Calculated properties

r2SCAN+SOC run on Mg2LaSi2 (space group P4/mmm), neutral Si interstitial, 40-atom cell, from the pure elements (remark: doubtful: it includes the strain energy of another functional's geometry) finished: E_form = 2.53 eV
MACE-MPA-0 (machine-learned potential) run on cubic Ti3Cu2O (space group P4132), neutral native oxygen interstitial (O_i), 24-atom host supercell, chemical potentials taken from the elemental phases finished: E_form = -3.13 eV
PET-MAD-S 1.6 (machine-learned potential) run on orthorhombic Ti3AgCu4 (space group Pmm2), neutral copper on the silver site (CuAg), 32-atom host supercell, chemical potentials taken from the elemental phases finished: E_form = -0.36 eV
r2SCAN+rVV10 run on triclinic Sn3Ge3Se5Te (space group P1), neutral tellurium on the tin site (TeSn) (next to 5 Se and 1 Te), 36-atom host supercell, chemical potentials taken from the elemental phases (remark: doubtful: it includes the strain energy of another functional's geometry) finished: E_form = 1.52 eV